HNiTi [P4/mmm, No. 123] by r2SCAN => total magnetic moment per atom 0.42 μB/atom
GaITe [P-3m1, No. 164] by r²SCAN+D4 => volumetric mass density 5.09 g/cm3, energy relative to the most stable decomposition products 21 meV/atom; vs experiment: GaITe (phase not stated): density 4.75 g/cm³
B$_4$Co$_4$NbY [P4/mmm, No. 123] by r2SCAN => solar absorptance α$_s$ (flat surface) 44 %, localised surface plasmon Q factor (−ε$_1$/ε$_2$) for 450 nm light 0.00, reflectance at 450 nm 48 %, reflectance difference between polarizations at 450 nm 7 points
Dy4RhAl [F-43m] by r2SCAN (remark: 4f moments left out) => total magnetic moment per atom 0.00 μB/atom
O$_{12}$Rb$_4$Re$_2$W [C2, No. 5] by r2SCAN => total magnetic moment per atom 0.00 μB/atom
HfNiS$_2$ [P6$_3$mc, No. 186], temperature: 600, doping: 21 by a relaxation time of 10 fs in r²SCAN with spin-orbit coupling => n-type PF_max (600 K, τ = 10 fs) 65.0 μW/(cm K²), power factor S²σ at optimal hole doping at 600 K for a relaxation time of 10 fs 11.5 μW/(cm K²)
TeTl [Pm-3m, No. 221] by r²SCAN+rVV10, for the best-conducting or the mean polarisation => lowest plasmon energy for the most conductive or the average polarisation 2.30 eV
BaCaSn [Pnma, No. 62] by r²SCAN+rVV10 => ΔE$_f$ -0.84 eV/atom